First-principles data

* the reaction Mo(C6H6)2* → Mo(cyclo[CCHCHCHCHCH])(C6H6)* + H* on Mo(321) precovered with 10.8 O per nm², 1.67 nm² cell: harmonic transition-state theory on r2SCAN+rVV10//rev-vdW-DF2 (remark: the same calculation in rev-vdW-DF2 missed its lab check on clean surfaces' barriers; any barrier to entering the layer is left out; may be too fast, as any rise to the separated fragments isn't counted) log10 of the reaction probability per collision from the gas (300 °C, if the layer doesn't block it) 0.0
* the reaction Rh(EtCp)(cod)* → Rh(cyclo[CH2CH2CHCHCH2CHCHCH])(EtCp)* + H* on Rh(111) precovered with 5.7 NH per nm², 1.57 nm² cell, cod: 1,5-cyclooctadiene: harmonic transition-state theory on optB88-vdW//rev-vdW-DF2 (remark: the same calculation in rev-vdW-DF2 missed its lab check on clean surfaces' barriers; any barrier to entering the layer is left out; may be too fast, as any rise to the separated fragments isn't counted) log10 of the reaction probability per collision from the gas (300 °C, if the layer doesn't block it) -4.2
* reaction Ru(EtCp)2* → Ru(cyclo[C(CH2CH3)CCHCHCH])(EtCp)* + H* on Ru(10-15) precovered with 5.9 NH per nm², 1.69 nm² of surface per periodic cell: harmonic transition-state theory on RPBE//rev-vdW-DF2 (remark: the layer rearranges into a higher form than its reference, and a lower one may exist; the search may have missed a lower arrangement of the layer; the barrier may be too low, as DFT didn't follow the whole path; may be too fast, as any rise to the separated fragments isn't counted) log10 of the reaction probability per collision from the gas (300 °C, if the layer doesn't block it) -22.6
* the reaction CH3CH2OH* → CH3CHOH* + H* on Ir(111) precovered with 2.9 CH2CHCH2 per nm², 1.03 nm² cell: harmonic transition-state theory on optB88-vdW//rev-vdW-DF2 (remark: the same calculation in rev-vdW-DF2 missed its lab check on clean surfaces' barriers; any barrier to entering the layer is left out) log10 of the reaction probability per collision from the gas (300 °C, if the layer doesn't block it) -6.5
* decomposition of adsorbed Al(CH3)2F to adsorbed Al(CH3)F and adsorbed CH3 on the Pt(111) surface: harmonic transition-state theory on optB88-vdW//rev-vdW-DF2 (remark: the same calculation in rev-vdW-DF2 missed its lab check on barriers; further bonds break past the saddle) log10 of the reaction probability per collision from the gas (300 °C) 0.0
* decomposition of SiH3CH3* to SiH2CH3* + H* over silicon-terminated TaSi2(10-12) with preadsorbed iodine (6.5 atoms/nm²), 1.53 nm² of surface per periodic cell: harmonic transition-state theory on r2SCAN+rVV10//rev-vdW-DF2 (remark: the same calculation in rev-vdW-DF2 missed its lab check on clean surfaces' barriers; the barrier may be far too high, as the path may not begin at the reactant's lowest pose; the surface itself rearranges; the layer rearranges into a higher form than its reference, and a lower one may exist; the search may have missed a lower arrangement of the layer; the barrier may be far too high, as the top wasn't joined to the reactant; getting through the layer probably has a higher barrier; no saddle, as the path falls straight to the products) log10 of the reaction probability per collision from the gas (300 °C, if the layer doesn't block it) -13.7
* reaction H2* → 2 H* on Si-terminated Mo3Si(110) precovered with 17.7 H per nm², 1.35 nm² of surface per periodic cell: harmonic transition-state theory on r2SCAN+rVV10//rev-vdW-DF2 (remark: the same calculation in rev-vdW-DF2 missed its lab check on clean surfaces' barriers; the layer rearranges into a higher form than its reference, and a lower one may exist; the search may have missed a lower arrangement of the layer) log10 of the reaction probability per collision from the gas (300 °C, if the layer doesn't block it) -3.3
* RuO4* → RuO3* + O* reaction on N(CH3)2-precovered (4.1 N(CH3)2/nm²) RuSi(110) of CsCl type with Ru/Si termination, 0.97 nm² of surface per periodic cell: harmonic transition-state theory on optB88-vdW//rev-vdW-DF2 (remark: the same calculation in rev-vdW-DF2 missed its lab check on clean surfaces' barriers; the surface itself rearranges; the layer rearranges into a higher form than its reference, and a lower one may exist; only an estimate, as no saddle converged; may be too fast, as any rise to the separated fragments isn't counted) log10 of the reaction probability per collision from the gas (300 °C, if the layer doesn't block it) 0.0
* the reaction Ti(CH3)2Cp2* → Ti(CH2)(CH3)Cp2* + H* on Si-terminated C54-TiSi2(111) precovered with 5.5 I per nm², 1.82 nm² cell: harmonic transition-state theory on optB88-vdW//rev-vdW-DF2 (remark: the same calculation in rev-vdW-DF2 missed its lab check on clean surfaces' barriers; the layer rearranges into a higher form than its reference, and a lower one may exist; may be too fast, as any rise to the separated fragments isn't counted) log10 of the reaction probability per collision from the gas (300 °C, if the layer doesn't block it) -11.4
* CoH(PF3)4* dissociation to Co(PF3)4* and H* on the Co/Si-terminated CoSi(100) surface at a preadsorbed N(CH3)2 coverage of 2.6 nm⁻², 1.56 nm² of surface per periodic cell: harmonic transition-state theory on optB88-vdW//rev-vdW-DF2 (remark: the same calculation in rev-vdW-DF2 missed its lab check on clean surfaces' barriers; may be too fast, as any rise to the separated fragments isn't counted) log10 of the reaction probability per collision from the gas (300 °C, if the layer doesn't block it) -0.4
* decomposition of TaCl5* to TaCl4* + Cl* over aluminum-terminated Al3Ta(110) with preadsorbed iodine (4.3 atoms/nm²), 1.4 nm² of surface per periodic cell: harmonic transition-state theory on optB88-vdW//rev-vdW-DF2 (remark: the same calculation in rev-vdW-DF2 missed its lab check on clean surfaces' barriers; any barrier to entering the layer is left out) log10 of the reaction probability per collision from the gas (300 °C, if the layer doesn't block it) -1.8
* reaction Mo((CH3)3CN)2(N(CH3)2)2* → Mo(CH3C(CH2)(CH3)N)((CH3)3CN)(N(CH3)2)2* + H* on Si-terminated tetragonal MoSi2(112) precovered with 3.6 I per nm², 1.65 nm² of surface per periodic cell: harmonic transition-state theory on optB88-vdW//rev-vdW-DF2 (remark: the same calculation in rev-vdW-DF2 missed its lab check on clean surfaces' barriers; the barrier may be too high, as the path starts above the reactants' lowest state; any barrier to entering the layer is left out; may be too fast, as any rise to the separated fragments isn't counted) log10 of the reaction probability per collision from the gas (300 °C, if the layer doesn't block it) -4.5
* the reaction Co(iPr-dad)2* → Co(CH3CH(CH3)NCHCNCH(CH3)CH3)(iPr-dad)* + H* on Si-terminated CoSi2(111) precovered with 0.7 iPr-dad per nm², 1.49 nm² cell, iPr-dad: 1,4-diisopropyl-1,4-diazabutadiene: harmonic transition-state theory on r2SCAN+rVV10//rev-vdW-DF2 (remark: the same calculation in rev-vdW-DF2 missed its lab check on clean surfaces' barriers; any barrier to entering the layer is left out; may be too fast, as any rise to the separated fragments isn't counted) log10 of the reaction probability per collision from the gas (300 °C, if the layer doesn't block it) -6.6
* decomposition of Si2Cl6* to SiCl2SiCl3* + Cl* over silicon-terminated NbSi2(10-12) with preadsorbed bromine (5.2 atoms/nm²), 1.53 nm² of surface per periodic cell: harmonic transition-state theory on RPBE//rev-vdW-DF2 (remark: DFT didn't follow the whole path; may be too fast, as any rise to the separated fragments isn't counted) log10 of the reaction probability per collision from the gas (300 °C, if the layer doesn't block it) -23.5
* reaction Ni(tmeda)Cl2* → Ni(CH3N(CH2)CH2CH2N(CH3)CH3)Cl2* + H* on Al/Ni-terminated NiAl(110) precovered with 11.0 H per nm², 1.64 nm² cell, tmeda: tetramethylethylenediamine: harmonic transition-state theory on optB88-vdW//rev-vdW-DF2 (remark: the same calculation in rev-vdW-DF2 missed its lab check on clean surfaces' barriers; any barrier to entering the layer is left out; may be too fast, as any rise to the separated fragments isn't counted) log10 of the reaction probability per collision from the gas (300 °C, if the layer doesn't block it) -1.1
* SiHCl3* dissociation into SiCl3* and H* on the Si-terminated (112) surface of tetragonal WSi2 with 6.4 preadsorbed Br atoms per nm², 1.24 nm² of surface per periodic cell: harmonic transition-state theory on RPBE//rev-vdW-DF2 (remark: the layer has a lower arrangement that the search missed; the barrier may be too high, as the path starts above the reactants' lowest state; the surface itself rearranges; the layer rearranges into a higher form than its reference, and a lower one may exist; may be too fast, as any rise to the separated fragments isn't counted) log10 of the reaction probability per collision from the gas (300 °C, if the layer doesn't block it) -28.7
* reaction AlH3(N(CH3)3)* → AlH2(N(CH3)3)* + H* on Al-terminated RuAl(100) precovered with 2.5 (EtCp) per nm², 1.61 nm² of surface per periodic cell: harmonic transition-state theory on RPBE//rev-vdW-DF2 (remark: the layer rearranges into a higher form than its reference, and a lower one may exist; the search may have missed a lower arrangement of the layer; any barrier to entering the layer is left out; may be too fast, as any rise to the separated fragments isn't counted) log10 of the reaction probability per collision from the gas (300 °C, if the layer doesn't block it) -19.8